Computed values

## NbS₃TeW, ultrathin sheet
PW91 results
remark: doubtful: it includes the strain energy of another functional's geometry
mixing energy relative to isostructural NbWS₄ and NbWTe₄ sheets: 17.83 meV/atom

## BiClNb (P3m1), ultrathin sheet, 1 layer
rev-vdW-DF2 results
remark: doubtful
workfunction: 4.15 eV

## Al₅GaTi₆ (001) (C2/m), 17.8 Å film
PW91 results
remark: doubtful: it includes the strain energy of another functional's geometry
surface energy: 1.69 J m⁻²

## copper chromium diselenide (CuCrSe₂) (R3m), (112̄0) slab, 5.5 Å film
LDA results
magnetization M: 0.75 μB/atom

## AsCd₂MgP (P3m1), neutral Cd monovacancy (VCd) (next to 3 As, 3 Cd and 1 P), 30-atom cell
WC results
largest local magnetic moment (spin contribution): 0.002 μ_B

## spinel CdIn2O4 (Fd-3m), Pb substituting for In, 1 in 8
PBE results
remark: doubtful
substitutional energy: 1.93 eV

## PbSi (112̄0) (P6₃mc), 4.4 Å film
PBE results
mean distance to the closest neighbouring atom: 2.672 Å
vertical distance between the film's topmost and bottommost nuclei: 2.793 Å
minimum nearest-neighbour distance: 2.672 Å

## Fe2NiO3, (001) film, about 13 Å thick
PBE results
magnetization M: 1.66 μB/atom

## HfSi₂Ta (R3̄m), neutral Ta monovacancy (VTa), 28-atom cell, from the pure elements
PBEsol results
formation energy E_f: 1.98 eV

## willemite-II silicon nitride, neutral Si monovacancy (VSi), 28-atom cell
PBEsol+D3 results
calculated largest gap near E_F: 3.168 eV
calculated gap between the highest occupied and lowest unoccupied levels: 0.000 eV
lab value: undoped Si3N4 (amorphous): band gap 5.0 eV (298 K)

## sodium lanthanum sulfide (NaLaS₂) (I4₁/amd), (110) slab, 4.1 Å film
PBEsol results
calculated lowest direct bandgap: 2.931 eV

## CN₃Zr₄ (P4/mmm), neutral N monovacancy (VN) (site 2 of 2), under +2.4% of biaxial strain in the (001) plane, 32-atom cell, from the pure elements
r2SCAN results
remark: doubtful
formation energy E_f: 3.71 eV

## ordered GaSe₀.₅S₀.₅ (P6̄m2), Br at the Se position (BrSe), 1 in 8
PBE+D3(BJ) results
remark: doubtful: the moment doesn't fit the electron count, so bands are partly filled on this k-mesh
net spin magnetic moment per cell: 0.555 μ_B
largest local magnetic moment (spin contribution): 0.034 μ_B

## ordered NaTa₀.₅Nb₀.₅O₃ (R3)
r2SCAN results
remark: doubtful: it includes the strain energy of another functional's geometry
NaNbO₃–NaTaO₃ mixing energy (R3c endmembers as reference): 3.132 meV/atom

## rock salt titanium carbide (110), 19.9 Å film
PET-OMat-S (machine-learned potential) results
surface energy: 3.35 J m⁻²
lab value: TiC (Fm-3m): mean surface energy 1.19 J/m² (face)

## Sc4AlGaN6 (Cm)
PBE0 results
remark: doubtful: it includes the strain energy of another functional's geometry
Sc₂AlN₃–Sc₂GaN₃ mixing energy (Cmc21 endmembers as reference): 1.838 meV/atom

## P4Se5S (Cm)
PBE+D3(BJ) results
arithmetic mean of the Voigt and Reuss shear moduli: 26.33 GPa
Hill Young's modulus E_H: 61.17 GPa
maximum zone-centre phonon frequency ω_max of the modelled cell: 362.7 cm-1

## NaBiS2 (Fdd2), (100) surface, 9.9 Å film
HSE06@PBE results
ionisation energy: 5.16 eV

## Br₃I₃K₂S (R3m)
LDA results
formation energy: -1.08 eV/atom

## sodium tetrathiostannate (Na₄SnS₄) (P4̄2₁c)
PBE results
calculated lowest direct bandgap: 2.206 eV

## L12 Fe₃Pd
r2SCAN results
magnetization M: 2.30 μB/atom

## MoP (P-6m2), (11-20) surface, 8.0 Å film
PBEsol results
workfunction: 4.59 eV

## ordered Sc₀.₅In₀.₅N (010) (C2/m), 8.2 Å film
PBE results
mean distance to the closest neighbouring atom: 2.186 Å
vertical distance between the film's topmost and bottommost nuclei: 6.586 Å
minimum nearest-neighbour distance: 2.039 Å

## ordered Ba₀.₅Sr₀.₅HfO₃ (Fm3̄m)
SevenNet-l3i5 (machine-learned potential) results
volume per atom: 14.5 Å³ per atom

## hexagonal cadmium sulphide (101̄0), 10.9 Å film
PBE results
ionisation energy: 5.95 eV
lab value: CdS (P63mc): ionisation energy 7.21 eV

## Ga (Cmce), (001) surface, 11.6 Å film
rSCAN results
remark: doubtful
DOS within ~0.2 eV of E_F: 0.218 states/eV per atom

## PPbSeY (110) (P4/mmm), 11.8 Å film
PBE results
surface energy: 0.34 J m⁻²

## cubic silver(I) oxide (Pn3̄m)
BLYP results
remark: doubtful: it includes the strain energy of another functional's geometry
formation energy: -0.15 eV/atom
lab value: formation enthalpy -31 kJ/mol, or -0.107 eV/atom (cubic, 298 K)

## C₃Hf₄N (R3̄m)
PBE results
volume per atom: 12.4 Å³ per atom

## AsBaCeNaO₆ (F4̄3m), neutral Na antisite on the Ce site (NaCe), 40-atom cell, from the pure elements
TPSS results
remark: doubtful: it includes the strain energy of another functional's geometry
formation energy E_f: 9.48 eV

## Al₃CoRu₂ (100) (Cmmm), 6.2 Å film
PBEsol results
surface energy: 2.54 J m⁻²

## Pb4SnSe5 (I4/mmm), (100) surface, 8.6 Å film
MACE-MPA-0 (machine-learned potential) results
surface energy: 0.21 J m⁻²